## CuPt-type PdAg
r2SCAN results
bulk modulus: 142 GPa

## Co8NiSi4B2 (I-42m)
r2SCAN results
bulk modulus: 230 GPa